Simulation summary

DFT-r2SCAN predicts that diffusion of the pair of substitutional S and a vacancy on Ru sites along the coincidence interface of RuAl(110) with Si-terminated 3C-SiC(111) (matched at 13:20 surface cells, rotated by 16.1°, SiC strained by 0.8% and -1.3%) (remark: this method missed its lab check; an idealized interface; the defect's lowest form includes an antisite, and might come apart) has an E_segr vs the same defect in bulk RuAl (<0 = bound) of -1.39 eV.
DFT-r2SCAN predicts that diffusion of the substitutional Ti–Ru-vacancy pair along the Σ3 (112)[1-10] STGB of CsCl-type RuAl (remark: not checked against measurements; the defect's lowest form includes an antisite, and might come apart; not relaxed in its magnetic state) has an E_segr vs the same defect in bulk RuAl (<0 = bound) of -0.95 eV.
DFT-PBEsol gives diffusion of the interstitial H along the coincidence interface of RuAl(110) with N-terminated TiN(111) (13:21 coincidence cell, rotation angle 11.3°, TiN strained by 1.7% and -1.2%) (remark: the same calculation in r2SCAN missed its lab check; an idealized interface) an E_segr vs the same defect in bulk RuAl (<0 = bound) of -0.24 eV.